| crystal | space group | case | theory | remark | energy released on reaction with solid S (RPA) [eV per S atom] |
|---|---|---|---|---|---|
| Sc$_3$Ge$_2$S | Immm | reaction: uptake_S | the RPA on a reaction (on r2SCAN's orbitals, with some energies from r2SCAN) | from its rivals | 2.70 |